DFT results

bare TiN(100), reaction MoOF4 → MoOF4* (between the inhibitors) at a full inhibitor layer of butanethiol (bound by BuSH → C4H9S* + ½ H2; 5.6 per nm²), less one molecule per cell,, 1.78 nm² cell by optB88-vdW//r2SCAN+rVV10 (remark: not checked against measurements; the reference layer relaxed to a lower form; the top may be a constrained point on the way into the layer) -> transition-state level, with the zero of energy at the separated reactants -0.41 eV
a-Si$_{3}$N$_{4}$ with an areal density of 4.3 per nm² for NH$_{2}$ and 4.3 per nm² for NH, reaction N-H* + Ru(tmm)(CO)3 → N-Ru(CO)3(tmm·H)* (Ru(tmm)(CO)3 = tricarbonyl(trimethylenemethane)ruthenium) at a full inhibitor layer of acetic acid (bound by AcOH + NH2* → C2H3O2* + NH3; 4.3 per nm²), less one molecule per cell,, 1.16 nm² periodic slab model by r2SCAN+rVV10 (remark: not checked against measurements; from a constrained structure, not a true saddle; its edge-sharing tetrahedra may be unusually reactive; one patch of a glass that a learned potential made; the slab has a lower form; the true top may be higher) -> transition-state level, with the zero of energy at the separated reactants 0.77 eV, E$_{TS}$ − E$_{IS}$, with the adsorbed state as initial state (IS) 1.47 eV, TS energy on the inhibited surface relative to that on the uninhibited surface, each at its best site 0.40 eV
amorphous SiO$_{2}$ surface bearing 4.1 OH groups per nm², reaction O-H* + HfCp(NMe2)3 → O-Hf(C5H5)(NMe2)2* + HNMe2 (HfCp(NMe2)3 = (cyclopentadienyl)tris(dimethylamido)hafnium) at a full inhibitor layer of 2,2,6,6-tetramethyl-3,5-heptanedione (enol) (bound by Hthd + OH* → C11H19O2* + H2O; 1.4 per nm²), 1.45 nm² periodic slab model by HSE06-D3(BJ)//r2SCAN+rVV10 (remark: not checked against measurements; one patch of a glass that a learned potential made; the reference layer relaxed to a lower form; the slab has a lower form) -> transition-state level, with the zero of energy at the separated reactants 0.43 eV, E$_{TS}$ − E$_{IS}$, with the adsorbed state as initial state (IS) 1.35 eV, TS energy on the inhibited surface relative to that on the uninhibited surface, each at its best site 2.09 eV, reaction energy before product desorption, relative to the separated reactants 0.20 eV, ΔE$_{rxn}$ (separated reactants → separated products) -0.28 eV
methylated silica glass (SiCOH) with three Si atoms for every two methyl groups (simulation cell Si$_{27}$C$_{18}$O$_{45}$H$_{54}$), reaction Si-CH3 + CH3OH → Si-OCH3 + CH4 of one molecule with one Si-CH3 bond, averaged over 3 representative bonds by r2SCAN+rVV10 (remark: barely checked against measurements; the glass is a bond-switching model; probably about 0.2 eV too low, to judge by coupled cluster on molecules) -> barrier height ΔE‡ relative to the infinitely separated molecule and glass 1.74 eV, E$_{TS}$ − E(lowest state of the molecule beside the bond) 2.07 eV
amorphous Al$_{2}$O$_{3}$ surface bearing 7.2 OH groups per nm², reaction O-H* + Mo(NtBu)2(NMe2)2 → O-Mo(NtBu)(NHtBu)(NMe2)2* (Mo(NtBu)2(NMe2)2 = bis(tert-butylimido)bis(dimethylamido)molybdenum), 2.22 nm² periodic slab model by rev-vdW-DF2//r2SCAN+rVV10 (remark: r2SCAN+rVV10 missed its lab check on barriers; a lower path may exist; a proton moves first, over the path's highest saddle; one patch of a glass that a learned potential made; the slab has a lower form) -> transition-state energy (relative to the separated reactants, after a proton's move) -1.30 eV, transition-state energy of a proton's move on adsorption (relative to the separated reactants) -1.17 eV
bare (111) face of copper, reaction [C4H9S]* + Hf(OtBu)4 → OtBu* + [C4H9S]Hf(OtBu)3* (Hf(OtBu)4 = tetrakis(tert-butoxo)hafnium) at a full inhibitor layer of butanethiol (bound by BuSH → C4H9S* + ½ H2; 6.1 per nm²), less one molecule per cell,, 1.48 nm² periodic slab model by r2SCAN+rVV10 (remark: not checked against measurements; a higher saddle may lie on the way; a surface atom is drawn up, over an unknown barrier; an inhibitor lifts off the surface, over an unknown barrier; an unconfirmed saddle) -> transition-state level, with the zero of energy at the separated reactants 2.39 eV, E$_{TS}$ − E$_{IS}$, with the adsorbed state as initial state (IS) 3.27 eV
bare Ru(0001), reaction HfCp(NMe2)3 → Hf(C5H5)(NMe2)2* + NMe2* (HfCp(NMe2)3 = (cyclopentadienyl)tris(dimethylamido)hafnium) at a full inhibitor layer of butylphosphonic acid (bound by BuPO3H2 → PC4H10O3* + ½ H2; 5.7 per nm²), 1.57 nm² cell by rev-vdW-DF2//r2SCAN+rVV10 (remark: not checked against measurements; a surface atom is drawn up, over an unknown barrier; the reference layer relaxed to a lower form; the top may be a constrained point on the way into the layer) -> transition-state level, with the zero of energy at the separated reactants 6.05 eV, TS energy on the inhibited surface relative to that on the uninhibited surface, each at its best site 7.82 eV
bare Mo(110), reaction [C4H7O]* + Mo(NtBu)2(NMe2)2 → NMe2* + [C4H7O]Mo(NtBu)2(NMe2)* (Mo(NtBu)2(NMe2)2 = bis(tert-butylimido)bis(dimethylamido)molybdenum) at a full inhibitor layer of butanal (bound by butanal → C4H7O* + ½ H2; 5.9 per nm²), 1.54 nm² cell by rev-vdW-DF2//r2SCAN+rVV10 (remark: not checked against measurements; a structure isn't fully relaxed; from a constrained structure, not a true saddle) -> transition-state level, with the zero of energy at the separated reactants 5.77 eV, E$_{TS}$ − E$_{IS}$, with the adsorbed state as initial state (IS) 6.38 eV
Cu2O(100) with 5.6 bridging OH per nm² (a model of copper's native oxide), reaction Hf(NMe2)4 → Hf(NMe2)3* + NMe2* (Hf(NMe2)4 = tetrakis(dimethylamido)hafnium) at a full inhibitor layer of aniline (bound by aniline + OH* → C6H6N* + H2O; 4.2 per nm²), less one molecule per cell,, 1.43 nm² cell by rev-vdW-DF2//r2SCAN+rVV10 (remark: not checked against measurements; the top may be a constrained point on the way into the layer) -> transition-state level, with the zero of energy at the separated reactants 1.54 eV
amorphous TiO$_{2}$ surface bearing 4.1 OH groups per nm², reaction O-[C6H11]* + MoO2Cl2 → O-MoOCl2(O[C6H11])* at a full inhibitor layer of 3-hexyne (bound by hexyne + H* → C6H11*; 2.7 per nm²), less one molecule per cell,, 1.46 nm² periodic slab model by HSE06-D3(BJ)//r2SCAN+rVV10 (remark: not checked against measurements; one patch of a glass that a learned potential made) -> transition-state level, with the zero of energy at the separated reactants 0.51 eV, E$_{TS}$ − E$_{IS}$, with the adsorbed state as initial state (IS) 1.54 eV, reaction energy before product desorption, relative to the separated reactants -1.13 eV
bare (110) face of tungsten, reaction [C5H4N]* + HfCp2Me2 → Me* + [C5H4N]Hf(C5H5)2Me* (HfCp2Me2 = bis(cyclopentadienyl)dimethylhafnium) at a full inhibitor layer of pyridine (bound by pyridine → C5H4N* + ½ H2; 4.7 per nm²), 1.48 nm² periodic slab model by rev-vdW-DF2//r2SCAN+rVV10 (remark: not checked against measurements; a higher saddle may lie on the way; from a constrained structure, not a true saddle) -> transition-state level, with the zero of energy at the separated reactants 2.06 eV, E$_{TS}$ − E$_{IS}$, with the adsorbed state as initial state (IS) 2.64 eV
amorphous HfO$_{2}$ surface bearing 6.7 OH groups per nm², reaction O-H* + MoCl5 → O-MoCl4* + HCl at a full inhibitor layer of butylphosphonic acid (bound by BuPO3H2 + OH* → PC4H10O3* + H2O; 3.3 per nm²), 1.19 nm² periodic slab model by r2SCAN+rVV10 (remark: not checked against measurements; a higher saddle may lie on the way; an unconfirmed saddle; one patch of a glass that a learned potential made) -> transition-state level, with the zero of energy at the separated reactants 0.18 eV, E$_{TS}$ − E$_{IS}$, with the adsorbed state as initial state (IS) 0.76 eV, TS energy on the inhibited surface relative to that on the uninhibited surface, each at its best site 2.13 eV
bare C54-TiSi$_{2}$(001) slab, reaction MoOF4 → MoF4* + O* (with further changes of bonds), 1.57 nm² periodic slab model by optB88-vdW//r2SCAN+rVV10 (remark: r2SCAN+rVV10 missed its lab check on barriers; a higher saddle may lie on the way; a lower path may exist; its electronic state is in doubt; other bonds change too; the slab has a lower form) -> transition-state level, with the zero of energy at the separated reactants -4.10 eV, largest on-path barrier, referenced to a local minimum along the path 0.10 eV
amorphous SiC:H with a hydrogen content of 42 at.% (simulation cell Si$_{40}$C$_{44}$H$_{60}$), reaction Si-C + NH3 → Si-NH2 + H-C of one molecule with one Si-C bond, averaged over 3 representative bonds by PBE0-D3(BJ) on r2SCAN+rVV10 geometries (remark: barely checked against measurements; the glass is a bond-switching model; probably about 0.2 eV too low, to judge by coupled cluster on molecules) -> barrier height ΔE‡ relative to the infinitely separated molecule and glass 3.65 eV, E$_{TS}$ − E(lowest state of the molecule beside the bond) 3.17 eV
non-crystalline RuO$_{2}$ skin on Ru(0001) carrying 3.8 OH groups per nm² (native oxide of ruthenium, modelled), reaction Ru(tmm)(CO)3 → C7H5O3Ru* + H* (by C-H scission; Ru(tmm)(CO)3 = tricarbonyl(trimethylenemethane)ruthenium), 1.57 nm² periodic slab model by rev-vdW-DF2//r2SCAN+rVV10 (remark: r2SCAN+rVV10 missed its lab check on barriers; its electronic state is in doubt; one patch of a glass that a learned potential made) -> transition-state level, with the zero of energy at the separated reactants 0.59 eV
amorphous silicon oxycarbide with 9% C and no H (modelled as Si42C10O64), reaction Si-O + H2 → Si-H + H-O of one molecule with one Si-O bond, mean over 3 typical bonds by rev-vdW-DF2 on r2SCAN+rVV10 geometries (remark: barely checked against measurements; the glass is a bond-switching model; probably about 0.2 eV too low, to judge by coupled cluster on molecules; at some sites the attacked bond doesn't fully break) -> barrier height ΔE‡ relative to the infinitely separated molecule and glass 2.45 eV, E$_{TS}$ − E(lowest state of the molecule beside the bond) 2.33 eV